First-principles data

| compound | case | theory | remark | result |
|---|---|---|---|---|
| a-Ga-Zn-O (cation ratio Ga:Zn = 2:1) | O atom (neighbours Ga at 1.85 Å (which has 4 O), Zn at 1.87 Å (3 O), Zn at 1.96 Å (4 O); 2.86 Å from the defect) at an O vacancy holding one H (charge +1; as H on metal; the missing O was bonded to 2 Ga and 1 Zn; nearest metals Ga at 2.1 Å, Zn at 2.4 Å, Ga at 2.5 Å, Ga at 2.6 Å and Zn at 3.2 Å) | HSE06 ΔSCF on r²SCAN geometries | not checked against measurements; a learned potential made the glass; without the cell's charged background, about 0.2 eV higher per unit of positive charge | O 1s binding energy relative to the average for oxygen in the defect-free film 0.02 eV |
| Si0.5Ge0.5(100)-(2×1) with the dangling bond of every dimer atom saturated by one H | O atom (in C9H21O3Ti; bonded to C and Ti; one of 3 alike) of the adsorbed product of the step Si-H* + Ti(OiPr)4 → Si-Ti(OiPr)3* + iPrOH, at a coverage of 0.82/nm² | r²SCAN ΔSCF on r²SCAN+rVV10 geometries | not checked against measurements; one random arrangement of the alloy; the product may have lower forms | O 1s CLS relative to the O bonded to C and Ti in gas-phase titanium(IV) isopropoxide, Ti(OiPr)4 -0.25 eV; initial-state part of the O 1s shift (relative to O bonded to C and Ti in gaseous Ti(OiPr)4) 1.23 eV; final-state (screening) part of the O 1s shift (relative to O bonded to C and Ti in gaseous Ti(OiPr)4) -1.48 eV |
| amorphous Ga2O3 | O atom (neighbours Ga at 1.91 Å (which has 5 O), Ga at 1.92 Å (4 O), Ga at 1.96 Å (4 O); 2.16 Å from the defect) at an O vacancy (charge +2; the missing O was bonded to 3 Ga; nearest metals Ga at 1.9 Å, Ga at 2.4 Å, Ga at 2.7 Å, Ga at 3.0 Å and Ga at 3.2 Å) | LAK ΔSCF on r²SCAN geometries | not checked against measurements; a learned potential made the glass; without the cell's charged background, about 0.2 eV higher per unit of positive charge | O 1s binding energy relative to the average for oxygen in the defect-free film 0.71 eV |
| amorphous HfO2 on amorphous In2O3 | O atom (bonded to 1 H at 0.97 Å and 2 In at 2.11 to 2.20 Å; bonded to the added H; 3.0 Å into the amorphous In2O3 from the interface) at an In vacancy with added 3 H (charge 0; 3.4 Å into the amorphous In2O3 from the interface) in a stack | HSE06 ΔSCF | atoms' shifts narrowly missed their lab check; one small model of the interface; includes a wider rearrangement of the stack | E_B(O 1s, with defect) − E_B(O 1s, same atom without defect) 1.98 eV |
| amorphous multicomponent oxide with In, Ga and Zn cations in a mole ratio of 2:3:1 | O atom (of a hydroxyl; neighbours Zn at 2.08 Å (which has 5 O), In at 2.23 Å (6 O), In at 2.28 Å (7 O); H at 0.973 Å; 0.97 Å from the defect) at interstitial H (charge +1; as a hydroxyl; nearest metals Zn at 2.5 Å, In at 2.7 Å, Zn at 2.7 Å, In at 2.8 Å and Ga at 3.1 Å) | LAK ΔSCF on r²SCAN geometries | a learned potential made the glass; includes a lasting rearrangement of the glass; without the cell's charged background, about 0.2 eV higher per unit of positive charge | O 1s binding energy relative to the average for oxygen in the defect-free film 1.12 eV |
| monoclinic HfO2(001)/amorphous SiO2 stack | O atom (bonded to 1 O at 1.44 Å and 2 Hf at 2.05 to 2.65 Å; 3.1 Å from the defect's centre; 0.3 Å into the monoclinic HfO2 from the interface) at Y on Hf's site (charge +1; 1.0 Å into the monoclinic HfO2 from the interface) in a stack | PBEsol ΔSCF on HSE06 geometries | atoms' shifts narrowly missed their lab check; one small model of the interface; a final state kept from drawing electrons into an empty level | shift in the oxygen 1s binding energy from its average in the interior of the monoclinic HfO2 in the structure without the defect 2.58 eV; initial-state O 1s binding-energy shift with respect to the mean peak position inside the monoclinic HfO2 without the defect 2.37 eV; final-state contribution to the O 1s core-level shift relative to the average line inside defect-free monoclinic HfO2 0.21 eV |
| amorphous HfO2 on amorphous In3GaZn2O8 | O atom (bonded to 1 H at 0.97 Å, 1 Ga at 1.90 Å and 1 In at 2.21 Å; bonded to the added H; 6.3 Å into the amorphous In3GaZn2O8 from the interface) at W on In's site with added H (charge +4; 4.5 Å into the amorphous In3GaZn2O8 from the interface) in a stack | r²SCAN ΔSCF on HSE06 geometries | atoms' shifts narrowly missed their lab check; one small model of the interface; includes a wider rearrangement of the stack | O 1s chemical shift from the average binding energy in the bulk-like region of the amorphous In3GaZn2O8 in the absence of the defect 2.67 eV |
| SiO2-capped Si0.5Ge0.5(001) pseudomorphically strained to silicon | O atom (bonded to 2 Si at 1.64 to 1.65 Å with an angle of 157°; 2.6 Å from the defect's centre; 2.2 Å into the amorphous SiO2 from the interface) at an O vacancy (charge 0; 3.0 Å into the amorphous SiO2 from the interface) in a stack | PBEsol ΔSCF on HSE06 geometries | atoms' shifts narrowly missed their lab check; one small model of the interface; the alloy is an ordered stand-in | E_B(O 1s, with defect) − E_B(O 1s, same atom without defect) -0.29 eV; initial-state term of ΔE_B(O 1s) relative to the same atom in the defect-free model -0.03 eV; core-hole screening contribution to the O 1s shift with respect to the same atom in the absence of the defect -0.26 eV |
| low-density amorphous InGaZnO4 (5.24 g/cm³) | hydroxyl's O at interstitial H (charge +1) | LAK ΔSCF on r²SCAN geometries | a learned potential made the glass; without the cell's charged background, about 0.2 eV higher per unit of positive charge; some sites aren't minima in HSE06; some sites include a lasting rearrangement of the glass | average O 1s BE shift for the 5 sites with 1 In and 1 Ga nearest neighbors (vs. the O mean in the defect-free film) 1.82 eV; mean O 1s binding energy of the 3 sites bound to 3 Zn minus that of all O atoms in the defect-free film 1.49 eV |
| amorphous In-Ga-Zn oxide (In:Ga:Zn = 3:1:1) | O atom (neighbours In at 2.08 Å (which has 5 O), In at 2.20 Å (6 O), In at 2.22 Å (5 O), In at 2.34 Å (5 O); 2.47 Å from the defect) at an O vacancy (charge +2; the missing O was bonded to 3 In and 1 Zn; nearest metals In at 2.2 Å, In at 2.4 Å, Zn at 2.7 Å, In at 2.7 Å and Zn at 2.9 Å) | LAK ΔSCF on r²SCAN geometries | not checked against measurements; a learned potential made the glass; without the cell's charged background, about 0.2 eV higher per unit of positive charge | O 1s binding energy relative to the average for oxygen in the defect-free film 0.51 eV |
| TaN(001)/a-HfO2/TaN(001) MIM structure with 4.8 added oxygen atoms per nm² | O atom (bonded to 1 Ta at 2.10 Å and 3 Hf at 2.12 to 2.34 Å; 2.6 Å from the defect's centre; 2.0 Å into the amorphous HfO2 from the electrode's outer plane) at an O vacancy (2.0 Å into the amorphous HfO2 from the electrode's outer plane) in a stack | LAK ΔSCF on r²SCAN geometries | atoms' shifts narrowly missed their lab check; one small model of the interface; the stack has a lower, rebuilt form; includes a wider rearrangement of the stack; atoms move off their sites | E_B(O 1s, with defect) − E_B(O 1s, same atom without defect) 0.02 eV |
| SiO2 on (001)-oriented Si | O atom (bonded to 2 Si at 1.60 to 1.63 Å with an angle of 158°; 3.5 Å from the defect's centre; 1.0 Å into the Si from the interface) at a Si dangling bond (backed by three Si, a model of the Pb1 centre) with added O (charge 0; spin moment 1 μB; 0.6 Å into the Si from the interface) in a stack | r²SCAN ΔSCF on HSE06 geometries | atoms' shifts narrowly missed their lab check; one small model of the interface; the mean of any spin-split line; the defect has rebonded away from its first site; includes this model's interface dipole | O 1s chemical shift from the average binding energy in the bulk-like region of the amorphous SiO2 in the absence of the defect -1.49 eV |
| film of HfO2 on SiO2-covered Si(110) | O atom (bonded to 2 Hf at 1.89 to 2.06 Å with an angle of 132°; 3.4 Å from the defect's centre; 3.2 Å into the amorphous HfO2 from the SiO2/HfO2 interface nearest the channel's lower face) at interstitial H (charge -1; 3.7 Å into the amorphous HfO2 from the SiO2/HfO2 interface nearest the channel's lower face) in a stack | PBEsol ΔSCF on HSE06 geometries | atoms' shifts narrowly missed their lab check; one small model of the interface; includes a wider rearrangement of the stack; includes this model's interface dipole | shift in the oxygen 1s binding energy from its average in the interior of the amorphous SiO2 on the channel's upper face in the structure without the defect -2.62 eV; initial-state part of the O 1s shift relative to the mean line inside the amorphous SiO2 on the channel's upper face without the defect -1.36 eV; screening part of the O 1s core-level binding-energy shift vs. the average line in defect-free a-SiO2 on the channel's upper face -1.26 eV |
| uncovered (111) face of aluminum | O atom (in C5H7O2; bonded to C, and to Al of the surface; one of 2 alike) of the adsorbed product of the step Cu(acac)2 → Cu(acac)* + acac*, at a coverage of 0.91/nm² | r²SCAN ΔSCF on r²SCAN+rVV10 geometries | not checked against measurements; the product may have lower forms | O 1s BE shift from O with 2 bonded H neighbors in H2O vapor (WF of the adsorbate-free surface added) -4.04 eV; O 1s binding-energy shift excluding final-state relaxation, with the pre-adsorption surface work function added (reference: O bonded to 2 H in gas-phase H2O) 0.94 eV; final-state (FS) term of the O 1s CLS (ref. O bound to 2 H in H2O gas, adsorbate-free surface WF added) -4.98 eV |
| clean AlN(10-10) | O atom (bonded to C, and to Al of the surface; O-C 1.30 Å, O-surface Al 1.90 Å) of intact adsorbed CoCp(CO)2, at a coverage of 1.08/nm² | r²SCAN ΔSCF on r²SCAN+rVV10 geometries | not checked against measurements | core-level O 1s binding-energy shift (relative to O bonded to C in gaseous CoCp(CO)2) -1.95 eV; initial-state part of the O 1s shift (relative to O bonded to C in gaseous CoCp(CO)2) -0.62 eV; final-state (screening) part of the O 1s shift (relative to O bonded to C in gaseous CoCp(CO)2) -1.33 eV |
| a-In-Zn-O (cation ratio In:Zn = 5:1) | O atom (neighbours In at 2.17 Å (which has 5 O), In at 2.20 Å (5 O), In at 2.29 Å (5 O), In at 2.45 Å (5 O); 2.4 Å from the defect) at an O vacancy (charge +2; the missing O was bonded to 3 In; nearest metals In at 2.5 Å, In at 2.6 Å, In at 2.6 Å, In at 3.4 Å and In at 3.4 Å) | LAK ΔSCF on r²SCAN geometries | not checked against measurements; a learned potential made the glass; without the cell's charged background, about 0.2 eV higher per unit of positive charge | O 1s binding energy relative to the average for oxygen in the defect-free film 0.76 eV |